Formula & Space group & Theory & Result \\
\hline
cubic Zn$_6$Zr$_6$N & Fd$\bar{3}$m, cubic & r²SCAN & first-neighbor distance r(Zr–N) 2.29 Å; Zn–Zn nearest-neighbor distance 2.58 Å \\
Nb8V & I4/mmm & r²SCAN & first-neighbor distance r(Nb–V) 2.80 Å; Nb–Nb nearest-neighbor distance 2.82 Å \\